DFT results

PbLaGaTiO6 (02-21) in R3 by r2SCAN meta-GGA → specific surface energy 0.94 J/m2
Ti4InC3 in P6_3/mmc by r2SCAN meta-GGA → ΔEf -0.91 eV atom⁻¹
CdSn2I6 in C2/m by HSE06 hybrid DFT → theoretical energy band gap 2.46 eV
BaHfTe3 in Pnma by r2SCAN+rVV10 → mass per unit volume 6.83 g/cm^3, formation energy ΔEcp relative to the most competing phases 47 meV/atom, cohesive energy 4.67 eV atom⁻¹
ZrTi6N7 in R-3 by r2SCAN meta-GGA → bulk modulus B0 282 GPa
Sn3W2O9 in P6_3/m by r2SCAN meta-GGA → ΔEf -1.86 eV atom⁻¹
Re6OsIr in P-3m1, (0001) surface by r2SCAN meta-GGA → E_vac − EF 4.90 eV
Hg2AsP3 in Pc, temperature: 600, bands: hse06, carriers: holes, doping: 19 by phonons at Γ and the response to a field (r2SCAN+rVV10) → static relative permittivity supplied to AMSET 16.5, effective polar phonon energy 11 meV
FeAl2(PO4)3 in P-1, temperature: 300 by Boltzmann equation in PET-OMat, on a structure that the potential relaxed and DFT didn't → mean relative phonon linewidth at 300 K (BTE, machine-learning potential) 1.47 %, coherence fraction κC/κL at 300 K (MLIP, BTE) 9.69 %, fractional four-phonon scattering rate Γ4/Γ_tot of heat-carrying phonons at 300 K from the Boltzmann transport equation (BTE) using an ML interatomic potential 7.3 %, phonon mean free path at 50% cumulative lattice thermal conductivity at 300 K (BTE, machine-learning potential) 37.6 nm
MgB4 (magnesium tetraboride) in Pnma by r2SCAN meta-GGA → mass per unit volume 2.53 g/cm^3, formation energy ΔEcp relative to the most competing phases -5 meV/atom, cohesive energy 5.45 eV atom⁻¹ [measured: density = 2.495 g/cm³ (pycnometry)]
MgVSiO4 in Pnma by r2SCAN+U → modulus of rigidity 77 GPa, modulus of elasticity 194 GPa
HoAlB4 in Cmmm by GGA-PBEsol → electrical resistivity of a square nanowire 8 nm wide at 300 K 17.5 uOhm cm
NaGeTe2 (110) in P2/c by r2SCAN+rVV10 → specific surface energy 0.37 J/m2
Zr2Cl3 in P-3m1 by r2SCAN+rVV10, from the Fermi surface → directionally averaged Drude plasma energy 0.79 eV
CsLuHgTe3 in Cmcm by HSEsol → ΔEf -1.13 eV atom⁻¹
LaGaAs2 in Cmc2_1 by r2SCAN meta-GGA → magnetic moment 0.00 μ_B/atom
Ag2PS3 (silver hexathiohypodiphosphate) in P2_1/c by at 0 K, the Pockels tensor → largest linear electro-optic coefficient at constant strain 0.00 pm/V, best-direction ratio of clamped n³r to the dielectric constant along the field 0.00 pm/V, largest product of refractive index cubed and clamped Pockels coefficient 0.00 pm/V
RbZnBrCl2 in Pnma by HSE06 hybrid DFT → theoretical energy band gap 5.10 eV
YCuO2 in P-6m2, temperature: 300 by HSE06 hybrid DFT → lattice thermal conductivity along the c axis at 300 K (BTE, HSE06) 18.64 W/m·K
Ta4NbRe3 in P4/mmm by GGA-PBEsol → ΔEf -0.33 eV atom⁻¹
MgBeO2 in I-42d by r2SCAN meta-GGA → modulus of rigidity 76 GPa, modulus of elasticity 197 GPa
Zn4H2SCl4 in P3m1 by HSE06 hybrid DFT → mean atomic volume 24.1 Å3/atom
Hf3TiN4 (001) in I4/mmm by GGA-PBEsol → specific surface energy 1.63 J/m2
TlCl (thallium(I) chloride) in Cmmm by Meep, on r2SCAN with the gap of HSE06 → WGP ER (λ = 193 nm) 31.7 dB, wire-grid polarizer transmittance at 193 nm 27 %